Simulation summary

* Fe₄Bi₂O₉ (Pbam), transition: Néel: r2SCAN+U fit to orders Curie–Weiss temperature ΘCW from exchange parameters fitted to magnetic orderings -888 K
* YbGa (Pm-3m): DFT-r2SCAN D_calc 8.93 g/cc, formation energy ΔEcp relative to the most competing phases 10 meV per atom, cohesive energy of the solid 3.04 eV per atom, density of states at the Fermi level 0.82 per eV per atom
* IrNaRb₂F₆ (Fm3̄m): DFT-r2SCAN average volume per atom 15.4 Å3/atom
* CuLi₃SbO₅ (P1̄): DFT-PBEsol magnetization M 0.00 μB per atom
* Zn₂CdSe₃ (Cmc2₁): r2SCAN+rVV10 average volume per atom 24.2 Å3/atom
* V₂TiO₇ (C2): DFT-r2SCAN average volume per atom 18.6 Å3/atom
* Fe₂NaOF₅ (Imm2): PBE+U formation enthalpy -2.51 eV per atom
* VTiY₂O₆ (P2₁/c): DFT-PBE formation enthalpy -3.09 eV per atom